First-principles data

TaFeCoSi (tantalum iron cobalt silicide) [F-43m] was studied in DFT (PBEsol), where its electronic DOS in a window of about ±0.2 eV centered on the Fermi energy equals 0.273 states/eV per atom, its mean Fermi speed equals 2.580 10⁵ m/s, its spin polarization ratio near the Fermi energy equals 87.04 %, its G$_{H}$ equals 84.85 GPa, its modulus of elasticity (Hill average) equals 228.9 GPa and its c$_{11}$ equals 332.4 GPa.